Compound & Symmetry & Theory & m*_DOS (electrons) [m_0] & Effective conduction band density of states (300 K) [cm^-3] & Energy separation between the two lowest conduction bands [eV] & Hole mass [m_0] & m*_DOS,h [m_0] & N_V (300 K) [cm^-3] \\
\hline
Na2Pt(OH)6 & #147 & r²SCAN+rVV10 & 4.2 & 2.2e+20 & 0.04 & 3.6 & 7.0 & 4.6e+20 \\